Simulation summary

## GaInCu6 (P-6m2), neutral copper vacancy defect (site 1 of 2), cell size N_atoms = 24
GGA-PBEsol results
average DOS within approximately ±0.4 eV of the Fermi level: 0.324 states/eV per atom

## In2Rh3Mg (P4/mmm), (110)-oriented surface, 4.5 Å thick film
GGA-PBEsol results
surface energy: 1.58 J m-2

## AlIn4Mg3Ba2 (P-4m2), lead substitutional on indium (site 3 of 3), substitution level 1/16
PET-MAD-S 1.6 (machine-learned potential) results
substitutional energy: -0.17 eV

## ZrHfSe4I4 (P1)
PET-OMat-S+D3(BJ) (machine-learned potential) results
compression modulus: 21 GPa